Simulation summary

PBE predicts that CoPtGeSi (P21) has a density of states within about 0.2 eV of the Fermi level of 0.539 states/eV per atom.

PBE gives Pd5Ni (P-3m1) a density of states within about 0.2 eV of the Fermi level of 1.681 states/eV per atom, a spin polarisation near the Fermi level of -41.93 % and a largest spin moment on one atom of 0.962 μB.